Computed values

Formula, Space group, Functional, Result, expt.
BaBiO3, Pm-3m, DFT-r2SCAN, G 64.9 GPa; Young's modulus 165 GPa; Poisson ratio (ν) 0.27; ρ_calc 7.85 g/cm³; bulk modulus B 122 GPa; Ranganathan–Ostoja-Starzewski anisotropy index 0.24, BaBiO3 (C2/m): bulk modulus = 157 GPa (high-pressure X-ray diffraction); BaBiO3 (orthorhombic): density = 7.88 g/cm³
Rb4LaU3Te8, R-3m, r2SCAN+rVV10, net magnetization 0.56 μB per atom, -
Sc4AsSe2S, P2/m, DFT-r2SCAN, stiffness matrix element C11 163 GPa; stiffness matrix element C12 49.7 GPa; stiffness matrix element C13 62.3 GPa; stiffness matrix element C22 161 GPa; stiffness matrix element C23 62.7 GPa; stiffness matrix element C33 147 GPa, -
Sc4C2PS, P-6m2, DFT-r2SCAN, ratio of absorption cross-section to particle volume for a small sphere suspended in water at wavelengths of 400 to 700 nm 18 μm²/μm³; ratio of absorption cross-section to particle volume for a small sphere suspended in water at wavelengths of 700 to 1350 nm 8.8 μm²/μm³, -
NaCa2ScTe4, P2/m, r2SCAN+rVV10, magnitude of CQ(Sc) 9.99 MHz; highest nuclear quadrupole resonance frequency of scandium 2.14 MHz, -
Pd4Ag3Ga, I4/mmm, DFT-r2SCAN, unscreened free-carrier plasma energy ħω_p 5.21 eV; lowest unscreened intraband plasma energy over electric-field directions 4.95 eV; Q_LSP (−ε′/ε″) at 633 nm 0.43; solar absorptance at zero transmittance 34 %; VLT (10 nm film) 28 %; width of the hyperbolic frequency range 0.00 eV, -
Mg12RuIn6, R-3, DFT-r2SCAN, volume 21.8 Å³/atom, -
Cu2CoSeO6, P-1, DFT-HSE06, calculated minimum direct band gap 2.05 eV, -
RbPSe3, P3_121, r2SCAN+rVV10, valence-band separation Ev1 − Ev2 0.00 eV, -
CaAs, P-62m, r2SCAN+rVV10, G 33.3 GPa; Young's modulus 82.2 GPa; Poisson ratio (ν) 0.24; ρ_calc 3.67 g/cm³; bulk modulus B 51.8 GPa; Ranganathan–Ostoja-Starzewski anisotropy index 0.08, -
TlNiCo3O8, C2/m, r2SCAN+U, ΔE to next VB (same spin) 0.02 eV, -
TlCu(SeO4)(OH), P2_1/m, r2SCAN+U, "n(Tl 6s) per atom summed over filled states 1.9; thallium 6s band centre (filled states only, valence band top at zero) -2.33 eV; n(Tl 6p) per atom summed over filled states 0.5; thallium 6p band centre (filled states only, valence band top at zero) -2.97 eV; n(Cu 3d) per atom summed over filled states 9.2; copper 3d band centre (filled states only, valence band top at zero) -3.08 eV", -
GeSb4S7, P2_1/m, r2SCAN+rVV10, average Bader charge of Ge 0.91 e; average Bader charge of Sb 1.26 e; average Bader charge of S -0.85 e, -
BaEr2NiO5, Immm, r2SCAN+U, ratio of bulk to shear moduli (K/G) 1.88; longitudinal acoustic velocity 5.55 km s⁻¹; transverse sound velocity 3.10 km s⁻¹; mean acoustic wave velocity 3.45 km s⁻¹; θ_Debye 432 K; κ_min 1.2 W/(m·K), -
Na2Ag2MnCl6, C2/m, r2SCAN+U+rVV10, volume 22.1 Å³/atom, -
Mo2Ga5, P4/mbm, DFT-r2SCAN, average Bader volume per Mo atom 16.0 Å^3; average Bader volume per Ga atom 15.8 Å^3, -